First-principles data

When Co$_2$YLa$_2$B$_2$N$_3$ (space group I4/mmm) is calculated with r2SCAN meta-GGA, the product of resistivity and electron mean free path along the least favourable axis is 52.9 ×10⁻¹⁶ Ω m². We ran r²SCAN+rVV10 on TlIrCl6 (space group R-3m) and found that its average electron effective mass is 2.40 m_e. When PtNi (space group Cm) is calculated with r2SCAN meta-GGA, the Bader volume averaged over Ni sites is 10.3 Å^3 and the Bader volume averaged over Pt sites is 16.2 Å^3. When TlBiCdCl6 (space group P-31c) is calculated with r²SCAN+rVV10, the E$_{hull}$ is 31 meV/atom, the atomisation energy per atom is 2.85 eV atom⁻¹, the calculated density is 4.40 g/cm^3 and the ΔE$_f$ with SOC is -1.215 eV atom⁻¹.